Calculated properties

Calculations on Rh3Co4Ru5 (space group C2) with DFT (PBEsol) yield a cell volume per atom of 12 A^3/atom.